First-principles data

clean TiN(100) slab, surface Ti atom (bonded to 5 N, and to Cl of the adsorbate; 0.1 Å below the adsorbate-free surface's top heavy atom; one of 5 alike) beside intact adsorbed Si2Cl6, coverage 0.86 × 10¹⁴ cm⁻² | RPBE ΔSCF on r2SCAN+rVV10 geometries (remark: its lab check passed, but had no case like this; partly dissociated, with a bond stretched by over 18%; its calibration, in a metal, may not carry over) | Ti 2p3/2 binding energy (referenced to the Fermi level, calibrated to one measured line): 454.94 eV